First-principles data

Compound  Space group  Case  experimental value  Functional  Remark  Result
rocksalt NbC  Fm-3m  -  Debye temperature = 637 K (NaCl type, 298 K, diffraction, X-ray Debye-Waller factors)  MACE-MPA-0 (machine-learned potential)  -  longitudinal speed of sound in a polycrystal 8.639 km/s; transverse speed of sound in a polycrystal 4.807 km/s; elastic Debye temperature 707.9 K
Sn3H  -  sheet, with F for the outermost H  -  GGA-PBE  -  work function 7.0 eV
HgZnSeTe  R3m  -  -  GGA-PBEsol  -  lattice constant a 4.314 Å; lattice constant c 21.05 Å
cinnabar (HgS)  -  (10-10) face, 4.8 Å thick layer  -  LDA  doubtful: a label or description may not fit the structure that was computed  electron affinity 4.9 eV
PtTe2  P-3m1  neutral Te interstitial, 27-atom cell  -  GGA-PBE  -  density of states within about 0.4 eV of the Fermi level 0.463 states/eV per atom
MnNiAl2  P4/mmm  (110) face, 4.0 Å thick layer  -  GGA-PBE  -  magnetic moment 0.8 μB per atom
AsPTe3  C2/m  sheet, 2 ML  -  PET-OMAD-S+D3(BJ) (machine-learned potential)  -  cleavage energy 0.9 J/m²
Si3Ge2Sn  Imm2  (100) surface, 8.1 Å film, hydrogen-capped  -  SCAN  -  ionization energy 4.7 eV
HfTaN2  Amm2  neutral nitrogen vacancy (site 2 of 2), supercell size: 36 atoms  -  r²SCAN  -  density of states within about 0.4 eV of the Fermi level 0.320 states/eV per atom
Hf5VC2N4  Cm  zirconium at the hafnium position (site 3 of 5), substituted fraction x = 1/15  -  GGA-PBEsol  doubtful  substitution energy -0.1 eV
Al2NP  P3m1  (11-20) face, 3.5 Å thick layer  -  GGA-PBE  -  electron affinity 3.0 eV
CaAgP  P-62m  Cd substituting for Ag, 1 in 9  -  GGA-PBE  doubtful: it includes the strain energy of another functional's geometry  substitution energy 0.9 eV